Compound, Space group, System, Method, Remark, Result
fluorinated (1̄11) face of monoclinic-phase HfO₂ carrying 18.3 fluorine atoms per square nanometer, -, "N atom (bonded to 2 C and Ta; N-C 1.45 to 1.46 Å, N-Ta 1.94 Å; one of 2 alike) of intact adsorbed Ta(NMe2)5, surface coverage 0.76 nm⁻²", r²SCAN on r²SCAN+rVV10 geometries, "the surface is metastable, as it has a lower form; a bond of the surface opens", "ground-state q_Bader(N) -1.24 e; QTAIM charge of N in the presence of the core hole, including the hole's charge -1.18 e; adsorbate Bader electron gain in the core-hole state (overstates charge transfer) 0.09"
clean C54 TiSi₂(001) surface, -, "N atom (in C9H24N3Ti; bonded to 2 C and Ti; one of 2 alike) of reacted Ti(NEtMe)4 (split into C9H24N3Ti (on Si and Ti) and C3H8N (on Ti)), surface coverage 0.64 nm⁻²", r²SCAN on r²SCAN+rVV10 geometries, "the thin slab distorts; the surface is metastable, as it has a lower form; other products may be lower", "ground-state q_Bader(N) -1.22 e; QTAIM charge of N in the presence of the core hole, including the hole's charge -1.17 e; adsorbate Bader electron gain in the core-hole state (overstates charge transfer) 0.68; spread of the N 1s initial-state shifts across like atoms (highest minus lowest) 0.12 eV"
clean NiSi(010) surface (indexed in Pnma with b as the shortest axis), -, "N atom (bonded to 2 C and W, and to Si of the surface; one of 2 alike) of intact adsorbed W(NtBu)2(NMe2)2, surface coverage 0.44 nm⁻²", r²SCAN on r²SCAN+rVV10 geometries, "the thin slab distorts; the surface is metastable, as it has a lower form; partly dissociated, with a bond stretched by over 18%", "ground-state q_Bader(N) -1.50 e; QTAIM charge of N in the presence of the core hole, including the hole's charge -1.33 e; adsorbate Bader electron gain in the core-hole state (overstates charge transfer) 0.58; spread of the N 1s initial-state shifts across like atoms (highest minus lowest) 0.14 eV"
bare W(110), -, "N atom (in C2H6N; bonded to 2 C, and to 2 W of the surface) of the adsorbed product of the step Ta(NMe2)5 → Ta(NMe2)4* + NMe2*, coverage 0.88 per nm²", r²SCAN on r²SCAN+rVV10 geometries, the product may have lower forms, "ground-state q_Bader(N) -1.26 e; QTAIM charge of N in the presence of the core hole, including the hole's charge -1.21 e; adsorbate Bader electron gain in the core-hole state (overstates charge transfer) 0.61"
amorphous SiO₂ with 4.1 OH groups/nm², -, "N atom (in C2H6NZr; bonded to 2 C and Zr) of the adsorbed product of the step O-H* + (O)2Zr(NMe2)2* → (O)3Zr(NMe2)* + HNMe2 (earlier: Zr(NMe2)4 binds at O-H and loses NMe2 as HNMe2, then the grafted group loses NMe2 as HNMe2 to another O-H), surface coverage 0.69 nm⁻²", r²SCAN on r²SCAN+rVV10 geometries, "one small patch, and a learned potential made the glass; the surface is metastable, as it has a lower form; the product may have lower forms", "ground-state q_Bader(N) -1.28 e; QTAIM charge of N in the presence of the core hole, including the hole's charge -1.20 e; adsorbate Bader electron gain in the core-hole state (overstates charge transfer) 0.25"
tantalum hemicarbide (Ta₂C), P3̄m1, "N hopping between interstitial positions, top of the 3D migration barrier, 6-fold Ta-coordinated N, host C off-lattice", r²SCAN, -, net Bader charge of nitrogen -1.77 e; Bader atomic volume of nitrogen 10.0 Å3
β-Si₃N₄(0001) termination carrying 6.0 NH₂ + 6.0 NH per nm², -, "N atom (in C8H21N3Ta; bonded to 2 H and Ta) of the adsorbed product of the step N-Ta(NtBu)(NEt2)2* + NH3 → N-Ta(NtBu)(NH2)(NEt2)* + HNEt2 (earlier: Ta(NtBu)(NEt2)3 binds at N-H and loses NEt2 as HNEt2), surface coverage 0.67 nm⁻²", r²SCAN on r²SCAN+rVV10 geometries, the product may have lower forms, "ground-state q_Bader(N) -1.38 e; QTAIM charge of N in the presence of the core hole, including the hole's charge -1.26 e; adsorbate Bader electron gain in the core-hole state (overstates charge transfer) 0.15"
"bare, distorted (100) surface of cubic TaN", -, "surface N atom (bonded to 4 Ta, and to Al of the adsorbate; 0.2 Å above the adsorbate-free surface's top heavy atom) beside intact adsorbed AlEt3, surface coverage 0.65 nm⁻²", r²SCAN on r²SCAN+rVV10 geometries, "the thin slab distorts; the surface is metastable, as it has a lower form", "ground-state q_Bader(N) -1.83 e; QTAIM charge of N in the presence of the core hole, including the hole's charge -1.52 e"
bare 2×2 adatom–rest-atom reconstructed (111) face of Si, -, "N atom (bonded to 2 H and C) of intact adsorbed aniline, surface coverage 0.65 nm⁻²", r²SCAN on r²SCAN+rVV10 geometries, the real surface's full reconstruction is left out, "ground-state q_Bader(N) -1.28 e; QTAIM charge of N in the presence of the core hole, including the hole's charge -1.27 e; adsorbate Bader electron gain in the core-hole state (overstates charge transfer) 0.27"
hydroxylated monoclinic ZrO₂(1̄11) surface (4.5 bridging OH/nm²), -, "N atom (in C12H29N3Ta; bonded to 2 C and Ta; N-C 1.47 to 1.48 Å, N-Ta 2.03 Å) of the adsorbed product of the step O-H* + Ta(NtBu)(NEt2)3 → O-Ta(NtBu)(NEt2)2* + HNEt2, surface coverage 0.75 nm⁻²", r²SCAN on r²SCAN+rVV10 geometries, the product may have lower forms, "ground-state q_Bader(N) -1.29 e; QTAIM charge of N in the presence of the core hole, including the hole's charge -1.20 e; adsorbate Bader electron gain in the core-hole state (overstates charge transfer) 0.22"